Computed values

VSi2 (Ccce), (010) surface
functional: DFT-r2SCAN
surface energy: 2.21 J/m2

Cu5Zn3FeS9 (P31m), (11-20) surface
functional: DFT-r2SCAN
surface energy: 0.60 J/m2

Ba2Sr2HgMn2O9 (P321), (11-20) surface
functional: r2SCAN+U
surface energy: 0.77 J/m2

LiMg6CoTa4O18(10-14) (P3), no spin
functional: r2SCAN+rVV10
remark: may be polar
surface energy: 1.89 J/m2

BiPd3Te2(10-12) (P6_3/mmc)
functional: r2SCAN+rVV10
surface energy: 0.73 J/m2

Fe8Co3Ni(21-30) (P-3m1)
functional: DFT-r2SCAN
surface energy: 2.68 J/m2

Cs2MgSnTe4(110) (I-42m)
functional: r2SCAN+rVV10
surface energy: 0.26 J/m2

ScTiB4(011) (Pmmm)
functional: DFT-r2SCAN
surface energy: 3.33 J/m2

Tl2PdAs4Se8(10-2) (P-1)
functional: r2SCAN+rVV10
surface energy: 0.21 J/m2

Zr3N2(10-10) (R-3c)
functional: DFT-r2SCAN
surface energy: 2.29 J/m2

Rb3ReO5(010) (P2_1/c)
functional: DFT-r2SCAN
surface energy: 0.19 J/m2

Tl3SbS3(21-31) (R3m)
functional: r2SCAN+rVV10
surface energy: 0.37 J/m2

Pd2Cu11Zn7(100) (Pmmm)
functional: DFT-r2SCAN
surface energy: 1.28 J/m2

V6ON5 (P-62m), (10-13) surface
functional: DFT-PBEsol
surface energy: 4.28 J/m2

marcasite FeTe2(010), no spin
functional: DFT-r2SCAN
surface energy: 0.95 J/m2

K2CuCdSiAs3(11-1) (Pm)
functional: r2SCAN+rVV10
surface energy: 0.41 J/m2

Be4SiP4(221) (P-43m)
functional: DFT-r2SCAN
surface energy: 0.88 J/m2

Na2MgSiS4(110) (I-42m)
functional: r2SCAN+rVV10
surface energy: 0.35 J/m2

Cu3Al4Si4(130) (Ibam)
functional: DFT-PBEsol
surface energy: 1.07 J/m2

Mg2Mn2Al4Mo3O16(0001) (P6_3mc)
functional: DFT-r2SCAN
remark: may be polar
surface energy: 1.35 J/m2

(C2H6)(CH4)(HCl)2(PCl2F) (P-1), (110) surface
functional: r2SCAN+rVV10
surface energy: 0.09 J/m2

MoB2O6(110) (C2)
functional: DFT-r2SCAN
remark: may be polar
surface energy: 1.02 J/m2

TlPb2LaSnSe4S(11-20) (R3m)
functional: DFT-r2SCAN
surface energy: 0.47 J/m2

BiSnTe4(01-13) (P-3m1)
functional: DFT-r2SCAN
surface energy: 0.27 J/m2